Simulation summary

crystal & symmetry & method & remark & result \\
\hline
hexagonal ZrAgZn & P-6m2 & DFT (r2SCAN) & - & volume 17.7 Å³/atom \\
trigonal Mg7PtGe2 & P3m1 & DFT (r2SCAN) & - & interband ε2 (0.5 eV) 26; interband ε2 (0.75 eV) 25; interband ε2 (1 eV) 17; interband ε2 (1.25 eV) 10; interband ε2 (1.5 eV) 10; interband ε2 (2 eV) 14 \\
D019 Fe3Sn & P6_3/mmc & DFT (r2SCAN) & metallic, and in good metals electrons carry most of the heat & electronic thermal conductivity by Wiedemann Franz at 300 K (PBEsol) 35 W/(m K); bulk over shear modulus 2.24; longitudinal sound speed 4.68 km/s; transverse sound speed 2.47 km/s; mean sound speed 2.77 km/s; Debye temperature 340 K; minimum lattice thermal conductivity 0.91 W/(m K) \\
monoclinic Na2Tl2OsO6 & C2/m & r2SCAN with spin–orbit coupling & - & r2SCAN gap with the coupling 0.09 eV \\